First-principles data

MACE-MPA-0 (machine-learned potential) run on LiPd2Sb (Fm-3m), neutral v_{Li}, 32-atom cell, chemical potentials of the pure elements finished: ΔE_f = 1.46 eV